Calculated properties

| crystal | symmetry | functional | result |
|---|---|---|---|
| Li₄Sc₃PuSe₈ | R-3m, no. 166 | DFT-r2SCAN | ⟨q_Bader⟩(Li) 0.91 e; ⟨q_Bader⟩(Sc) 1.81 e; ⟨q_Bader⟩(Pu) 1.70 e; ⟨q_Bader⟩(Se) -1.35 e |
| Rb₃Ag₂SrF₉ | C2/m, no. 12 | r²SCAN shifted to the HSE06 gap | n(0) 2.75; electronic contribution to the dielectric constant 7.56; birefringence in the long-wavelength limit 0.807; birefringence at a wavelength of 589 nm 2.053; absorption threshold for vertical transitions at α = 1 μm⁻¹ 0.80 eV; theoretical energy difference ΔE (absorption onset minus band gap) 0.00 eV |
| PtCd2Ga | P63/mmc | DFT-r2SCAN | unscreened plasma energy of the conduction electrons 5.97 eV; lowest of the three principal unscreened plasma energies 2.99 eV; lowest plasmon excitation energy 12.12 eV; total solar absorptance of an opaque surface 39 %; visible transmittance T_vis at a film thickness of 10 nm 17 %; hyperbolic spectral bandwidth Δ(ħω) 0.44 eV |
| BaCaB₂O₅ | P2₁/c, no. 14 | DFT-r2SCAN | V/N 13.8 Å^3/atom |
| YPt2Sn | Cmcm | DFT-r2SCAN | absorption cross section per particle volume (C_abs/V) for a small sphere immersed in water, 400 to 700 nm 16 μm²/μm³; absorption cross section per particle volume (C_abs/V) for a small sphere immersed in water, 700 to 1350 nm 5.8 μm²/μm³ |
| MgRuZn₄ | Immm, no. 71 | DFT-r2SCAN | Fermi-level DOS projected onto Ru 4d orbitals (per eV per Ru atom) 0.93; Fermi-level DOS projected onto Zn 3d orbitals (per eV per Zn atom) 0.008 |
| Au2SeBr3 | P-1 | r²SCAN+rVV10 | electron effective mass m* 0.53 m0 |
| CuPt-ordered Ga₀.₅Al₀.₅As | R3m, no. 160 | DFT-r2SCAN | electron effective mass m* 0.10 m0 |